Computed values

1. splitting of CCHCHCC* into CHCC* + CHC* on the mixed aluminum/nickel-terminated NiAl(110) surface: optB88-vdW//rev-vdW-DF2 (remark: the same calculation in rev-vdW-DF2 missed its lab check) reaction barrier measured from the adsorbed reactant 1.64 eV
2. the aqueous cleavage of the Si-N bond of SiF3-NHSiH3 (a cluster model of silicon nitride) by water, 3 further explicit waters, in pure water, associative path: LC-ωPBE-D3(BJ)/SMD//B3LYP-D4 (remark: this method missed its lab check; the change with temperature is unreliable; ωB97M-V's Si-N barriers are far below those from measured etch rates) log₁₀(k_TST/s⁻¹) per bond (pure H₂O, 80 °C) 7.3, log₁₀(k_TST/s⁻¹) per bond (pure H₂O, 160 °C) 7.0
3. interstitial hydrogen in amorphous indium zinc oxide (In:Zn = 1:2), 156-atom supercell, sample 6: DD-PBE0 (remark: a learned potential made the glass; the activation energy is too high, to judge by measurements) minimax barrier for long-range diffusion starting at the lowest-energy site, charge state +1 1.37 eV
4. wurtzite Ga0.75Sc0.25N with 12.5% Lu on the cation sublattice, relaxed lattice parameters and positions (zero stress), one Ga30Sc12Lu6N48 SQS, no configurational averaging: r2SCAN meta-GGA (remark: the same calculation in HSE06 missed its lab check) calculated bandgap (counting any defect levels) 2.73 eV
5. anatase TiO2 (I41/amd), Bi on Ti's site, in its lowest form at each charge: r2SCAN meta-GGA (remark: not checked against measurements) (−/+) charge transition level above the VBM 1.90 eV, shift per unit pressure of the (+1/-1) defect level measured from the valence band edge, ET − EV 24 meV/GPa, d[EC − ε(+1/-1)]/dP -27 meV/GPa
6. gas-phase reaction ZnMe(OiPr) → ZnMe + OiPr: a collision-limit estimate on PBE0-D3(BJ) (remark: not checked against measurements) log₁₀ of the upper-bound high-pressure-limit rate coefficient in s⁻¹ at 200 °C -20.5, log₁₀ of the upper-bound high-pressure-limit rate coefficient in s⁻¹ at 300 °C -13.7, log₁₀ of the upper-bound high-pressure-limit rate coefficient in s⁻¹ at 400 °C -8.9
7. bare monoclinic HfO2(001), etch step CHF3(g) → CHF2 (on 1 Hf and 1 O) + F (on 2 Hf) (CHF3 breaking its C-F bond), 1.06 nm² cell: transition-state theory on RPBE//r2SCAN+rVV10 (remark: not checked against measurements; the surface is metastable, as it has a lower form) log10 of the rate per vacant site in s⁻¹ for barrier crossing from the gas phase, 1 Torr and 25 °C -12.4, log10 of the rate per vacant site in s⁻¹ for barrier crossing from the gas phase, 1 Torr and 250 °C -6.3, log10 of the rate per vacant site in s⁻¹ for barrier crossing from the gas phase, 1 Torr and 600 °C -2.8
8. Mo(110), with half a layer of O in threefold hollows (2×1), Ru atom (in C6H8Ru; bonded to 4 C, and to O and 3 Mo of the surface) of reacted (benzene)(1,3-cyclohexadiene)ruthenium (split into C6H8Ru (on Mo and O) and C6H6 (with no bond to the surface)), coverage 0.89 per nm²: PBEsol ΔSCF on r2SCAN+rVV10 geometries (remark: its lab check passed, but had no case like this; its calibration, in a metal, may not carry over; other products may be lower; less sure for a transition metal in a compound) Ru 3d5/2 core-level binding energy (CLBE, Fermi-level reference, aligned to one measured peak) 279.60 eV